Computed values

Formula	Symmetry	System	Theory	Remark	Result	observed
C1 N4 Sc5	I4/m	-	DFT-PBEsol	-	bulk modulus 201 GPa	-
Hf2 N1 Zn1(11-20) slab	R-3m	9.6-Å-thick slab	vdW-DF3-opt1	-	work function 3.60 eV	-
Ba1 Ga1 Zn1	P6<sub>3</sub>/mmc	-	DFT-PBEsol	-	density of states within about 0.4 eV of the Fermi level 0.853 states/eV per atom	-
Cs1 H2 K1 Pd1	I4mm	-	DFT-HSE06	-	lattice constant a 4.322 Å; lattice constant c 13.60 Å	-
AlN	R3m	C substituting for N (site 2 of 5), 1 in 35	SCAN	-	calculated widest gap near the Fermi level 3.081 eV; calculated gap between filled and empty levels 0.838 eV	AlN (phase not stated): band gap 6.0 eV (gate dielectric)
Cd2SnSiAs4	I-42m	Ag substituting for Cd, 1 in 8	r2SCAN+D3(BJ)+SOC	-	density of states within about 0.4 eV of the Fermi level 0.191 states/eV per atom	-
Bi1 In1 Mg2(100) slab	Pmmn	10.6-Å-thick slab	DFT-PBEsol	doubtful: the cells may differ in a second way, such as a distortion that only some of them made, so their differences needn't come from the stated change	density of states within about 0.2 eV of the Fermi level 0.436 states/eV per atom	-
Sc3BC3	-	(110) film, about 12 Å thick (on the ordered crystal's own axes), with Zr for the outermost Sc	DFT-HSE06	-	work function 3.44 eV	-
As3 N2 Ni4 Sb1 Sr4	P1	-	DFT-r2SCAN	-	volume 19.6 Å³/atom	-
cubic perovskite BaMoO3	Pm-3m	-	r2SCAN-L	-	volume 13.3 Å³/atom	-
As3 Ca2 Cu1 Pd4	P-4m2	-	r2SCAN+SOC	-	density of states within about 0.4 eV of the Fermi level 0.464 states/eV per atom	-
S5 Te3 Zn8	P3m1	cadmium substitutional on zinc (site 6 of 8), substitution level 1/32	DFT-HSE06	-	substitution energy 0.23 eV	-
AgAl3	Pmmn	(001) surface, 11.1 Å film	DFT-r2SCAN	doubtful	density of states within about 0.2 eV of the Fermi level 0.312 states/eV per atom	-
Al1 Ga2 Ir3(101) slab	P4/mmm	8.6-Å-thick slab	MS1	-	density of states within about 0.2 eV of the Fermi level 0.317 states/eV per atom	-
Pd1 Ru1 Zr2	P4/mmm	-	PET-OMat-S (machine-learned potential)	-	volume 18.2 Å³/atom	-
Mo6NiRh	Pm-3	-	DFT-HSE06	-	volume 14.6 Å³/atom	-